Computed values

Q: What does harmonic transition-state theory on r²SCAN+rVV10//rev-vdW-DF2 give for the reaction HCOOH* → HCOO* + H* on Ir(111) precovered with 7.8 CO per nm² (1.03 nm² cell) (remark: the same calculation in rev-vdW-DF2 missed its lab check on clean surfaces' barriers; the layer rearranges into a higher form than its reference, and a lower one may exist; any barrier to entering the layer is left out)?
A: The log10(s_r) at 300 °C, with s_r the reactive sticking coefficient without blocking by the layer is -0.7.

Q: What does harmonic transition-state theory on r²SCAN+rVV10//rev-vdW-DF2 give for the reaction Ru(C6H6)(chd)* → Ru(C6H6)* + chd* on Ru(10-15) precovered with 5.9 O per nm² (1.69 nm² cell, chd: 1,3-cyclohexadiene) (remark: the same calculation in rev-vdW-DF2 missed its lab check on clean surfaces' barriers; the barrier may be far too high, as the path may not begin at the reactant's lowest pose; the layer rearranges into a higher form than its reference, and a lower one may exist; the search may have missed a lower arrangement of the layer; no saddle was found on the path; may be too fast, as any rise to the separated fragments isn't counted)?
A: The log10(s_r) at 300 °C, with s_r the reactive sticking coefficient without blocking by the layer is 0.0.

Task: estimate the harmonic transition-state theory on RPBE//rev-vdW-DF2 result for the reaction HCOOH* → HCOO* + H* on Rh(111) precovered with 9.9 F per nm² (1.01 nm² cell) (remark: the barrier may be too high, as the path starts above the reactants' lowest state; any barrier to entering the layer is left out).
Answer: log10(s_r) at 300 °C, with s_r the reactive sticking coefficient without blocking by the layer -15.5

Task: estimate the harmonic transition-state theory on rev-vdW-DF2 result for the reaction Sc(N(CH3)2)3* → Sc(CH3NCH2)(N(CH3)2)2* + H* on Al/Sc-terminated Al3Sc(111) precovered with 3.4 N(CH3)2 per nm² (periodic surface cell of 2.03 square nanometres) (remark: this method missed its lab check on clean surfaces' barriers; the surface itself rearranges; the layer rearranges into a higher form than its reference, and a lower one may exist; may be too fast, as any rise to the separated fragments isn't counted).
Answer: log10(s_r) at 300 °C, with s_r the reactive sticking coefficient without blocking by the layer -4.0

Q: What does harmonic transition-state theory on RPBE//rev-vdW-DF2 give for the elementary step SiCl4(ads) → SiCl3(ads) + Cl(ads) on NiSi(111) terminated by both Ni and Si, at a 1-dimethylamino-2-propoxide precoverage of 1.9 nm⁻² (1.54 nm² cell, dmap: 1-dimethylamino-2-propoxide) (remark: the layer has a lower arrangement that the search missed; DFT didn't follow the whole path; may be too fast, as any rise to the separated fragments isn't counted)?
A: The log10(s_r) at 300 °C, with s_r the reactive sticking coefficient without blocking by the layer is -19.4.

Q: What does harmonic transition-state theory on optB88-vdW//rev-vdW-DF2 give for the RuH2(PF3)4_ads → RuH(PF3)4_ads + H_ads step on the Ru/Si-terminated surface of CsCl-type RuSi(110) (remark: the same calculation in rev-vdW-DF2 missed its lab check on barriers)?
A: The log10 of the reactive sticking coefficient at 300 °C is -0.3.

Task: estimate the harmonic transition-state theory on r²SCAN+rVV10//rev-vdW-DF2 result for the reaction AlH2(EtCp)* → AlH(EtCp)* + H* on Al-terminated NiAl(100) (remark: the same calculation in rev-vdW-DF2 missed its lab check on barriers).
Answer: log10 of the reactive sticking coefficient at 300 °C 0.0

Q: What does harmonic transition-state theory on rev-vdW-DF2 give for the reaction AlH3(N(CH3)3)* → AlH2(N(CH3)3)* + H* on Al-terminated Al3Ti(110) precovered with 3.6 N(CH3)2 per nm² (periodic surface cell of 1.4 square nanometres) (remark: this method missed its lab check on clean surfaces' barriers; the layer rearranges into a higher form than its reference, and a lower one may exist; any barrier to entering the layer is left out; may be too fast, as any rise to the separated fragments isn't counted)?
A: The log10(s_r) at 300 °C, with s_r the reactive sticking coefficient without blocking by the layer is -3.0.

Task: estimate the harmonic transition-state theory on rev-vdW-DF2 result for the reaction H2* → 2 H* on Si-terminated C54-TiSi2(111) precovered with 10.3 Cl per nm² (1.36 nm² cell) (remark: this method missed its lab check on clean surfaces' barriers; the layer has a lower arrangement that the search missed; the barrier may be far too high, as the path may not begin at the reactant's lowest pose; the surface itself rearranges; counts from the reactant's rearranged layer; the top may be too high, as its layer is in a higher form than the reactant's; may include a further rebuilding of the surface).
Answer: log10(s_r) at 300 °C, with s_r the reactive sticking coefficient without blocking by the layer -5.2

Q: What does harmonic transition-state theory on optB88-vdW//rev-vdW-DF2 give for the reaction Ru(acac)2(CO)2* → Ru(acac)2(CO)* + CO* on Al-terminated RuAl(100) precovered with 14.9 Al per nm² (1.61 nm² cell, acac: acetylacetonate) (remark: the same calculation in rev-vdW-DF2 missed its lab check on clean surfaces' barriers; the layer is metastable; may be too fast, as any rise to the separated fragments isn't counted)?
A: The log10 of the reactive sticking coefficient at 300 °C is -0.1.

Task: estimate the harmonic transition-state theory on r²SCAN+rVV10//rev-vdW-DF2 result for the reaction Cu(hfac)(cod)* → Cu(cod)* + hfac* on Al-terminated θ-CuAl2(001) precovered with 3.8 CH3 per nm² (1.83 nm² cell, cod: 1,5-cyclooctadiene, hfac: hexafluoroacetylacetonate) (remark: the same calculation in rev-vdW-DF2 missed its lab check on clean surfaces' barriers; the surface itself rearranges; the search may have missed a lower arrangement of the layer; may be too fast, as any rise to the separated fragments isn't counted).
Answer: log10(s_r) at 300 °C, with s_r the reactive sticking coefficient without blocking by the layer 0.0

Task: estimate the harmonic transition-state theory on RPBE//rev-vdW-DF2 result for the elementary step Si3H8* → SiH3SiH2SiH2* + H* on TaSi2(10-12) (Si termination) with N(CH3)2 pre-adsorbed at 3.9 per nm² (periodic surface cell of 1.53 square nanometres) (remark: the surface itself rearranges; the layer rearranges into a higher form than its reference, and a lower one may exist; any barrier to entering the layer is left out).
Answer: log10(s_r) at 300 °C, with s_r the reactive sticking coefficient without blocking by the layer -27.2

Q: What does harmonic transition-state theory on r²SCAN+rVV10//rev-vdW-DF2 give for the reaction Si3H8* → SiH3SiHSiH3* + H* on Si-terminated tetragonal MoSi2(112) precovered with 8.1 Cl per nm² (1.24 nm² cell) (remark: the same calculation in rev-vdW-DF2 missed its lab check on clean surfaces' barriers; the layer has a lower arrangement that the search missed; the surface itself rearranges; the layer rearranges into a higher form than its reference, and a lower one may exist; may include a further rebuilding of the surface)?
A: The log10(s_r) at 300 °C, with s_r the reactive sticking coefficient without blocking by the layer is -18.6.

Task: estimate the harmonic transition-state theory on r²SCAN+rVV10//rev-vdW-DF2 result for the reaction SiH3CH3* → CH3* + SiH3* on Ni-terminated δ-Ni2Si(100) (axes b < a < c) precovered with 2.9 CH2CHCH2 per nm² (periodic surface cell of 1.05 square nanometres) (remark: the same calculation in rev-vdW-DF2 missed its lab check on clean surfaces' barriers; the barrier may be too high, as the path starts above the reactants' lowest state; the layer rearranges into a higher form than its reference, and a lower one may exist; an earlier saddle may be higher).
Answer: log10(s_r) at 300 °C, with s_r the reactive sticking coefficient without blocking by the layer -3.9

Task: estimate the harmonic transition-state theory on optB88-vdW//rev-vdW-DF2 result for CH3CH2OH(ads) → CH3CHOH(ads) + H(ads) on Mo(110) at an I precoverage of 5.3 nm⁻² (periodic surface cell of 1.12 square nanometres) (remark: the same calculation in rev-vdW-DF2 missed its lab check on clean surfaces' barriers; the barrier may be too high, as the path starts above the reactants' lowest state).
Answer: log10(s_r) at 300 °C, with s_r the reactive sticking coefficient without blocking by the layer -6.8

Q: What does harmonic transition-state theory on r²SCAN+rVV10//rev-vdW-DF2 give for the reaction SiF4* → SiF3* + F* on Si-terminated Mo3Si(110) precovered with 14.8 F per nm² (1.35 nm² cell) (remark: the same calculation in rev-vdW-DF2 missed its lab check on clean surfaces' barriers; the layer has a lower arrangement that the search missed; the barrier may be too high, as the path starts above the reactants' lowest state; the surface itself rearranges; counts from the reactant's rearranged layer; the top may be too high, as its layer is in a higher form than the reactant's; may include a further rebuilding of the surface)?
A: The log10(s_r) at 300 °C, with s_r the reactive sticking coefficient without blocking by the layer is -23.2.